Simulation summary

Formula	Symmetry	System	Method	Real part of the film's complex refractive index at 193 nm	Film k at 193 nm
CdIn7Ga2ON9	P1	gap: HSE06, wavelength: 193, period: 100, width: 28, height: 150	r2SCAN with the gap of HSE06, with independent particles	2.21	1.16
copper thiophosphate	I-42m	gap: HSE06, wavelength: 193, period: 100, width: 30, height: 150	r2SCAN with the gap of HSE06, with independent particles	2.49	1.18
Sb4O4BrF3	Pc	gap: G0W0, wavelength: 193, period: 100, width: 30, height: 150	r2SCAN+rVV10 with the gap of G0W0 from r2SCAN, with independent particles	2.52	1.06
CaDy3Ni6P6O2	P4mm	gap: HSE06, wavelength: 193, period: 100, width: 30, height: 150	r2SCAN, with independent particles	2.03	1.30